CdSnSb2 (space group I-42d), (114)-oriented surface
functional: r2SCAN+rVV10
specific surface energy: 0.6 J m-2

Sc2TiN3 (space group I4/mmm), (001)-oriented surface
functional: r2SCAN
specific surface energy: 1.3 J m-2